Calculated properties

| Formula | Symmetry | Case | Functional | Result |
|---|---|---|---|---|
| Ge5Si9 | R3m | - | GFN1-xTB (tight binding) | B<sub>0</sub> 79 GPa |
| K<sub>2</sub>S<sub>2</sub>Se | Cmc2<sub>1</sub> | - | r²SCAN+D3(BJ) | direction-averaged optical dielectric constant 4.574; polarization-averaged long-wavelength refractive index 2.139 |
| MgCu2-type Ni<sub>2</sub>Sc | - | - | r²SCAN | D(E) averaged from about 0.4 eV below to about 0.4 eV above E<sub>F</sub> 0.759 states/eV per atom |
| CuPtSn<sub>2</sub>(010) | Pnnm | 3.6 Å thick film | GGA-PBE | E<sub>vac</sub> − E<sub>F</sub> 4.33 eV |